Computed values

WC gives Ta substituting for Ti in L12 TiPt3 (space group Pm-3m) (1 in 8) a density of states within about 0.4 eV of the Fermi energy of 0.929 states/eV per atom.
DFT-r2SCAN predicts that V_Ni⁰ (site 2 of 3) in tetragonal Ni₃Sb (space group I4/mmm) (periodic cell with 32 atoms) has a density of states within about 0.4 eV of the Fermi energy of 0.751 states/eV per atom.
DFT-HSE06 gives Mo-site vanadium in γ-molybdenum monocarbide (1 of 18 replaced) a density of states within about 0.4 eV of the Fermi energy of 0.190 states/eV per atom.
r2SCAN+rVV10 gives F_O (site 1 of 3) in monoclinic RbScCr₂O₈ (space group C2/m) (1 of 24 replaced) a total spin magnetic moment of the cell of 1 μB and a maximum atom-resolved spin moment of 0.784 μB.
rVV10 predicts that V_Se⁰ (site 3 of 7) in monoclinic TiPt₃SSe₇ (space group Cm) (supercell size: 24 atoms, reference: pure elements) (remark: doubtful: it relaxed to a cell whose proportions differ from the given one's by over 8%) has a formation energy E_f of 1.7 eV.
DFT-HSE06 gives Li substituting for Au (site 1 of 2) in Au4Ag3Bi (space group Pmma) (1 in 16) a ΔE_sub of -0.8 eV.
DFT-r2SCAN predicts that Ga_Al⁰ in rhombohedral ordered BaGa₀.₅Al₀.₅ (space group R3m) (supercell size: 28 atoms, reference: pure elements) has a formation energy E_f of -0.4 eV.
LAK gives tetragonal AgGaAl₅ (space group P4/mmm) a density of states within about 0.4 eV of the Fermi energy of 0.353 states/eV per atom.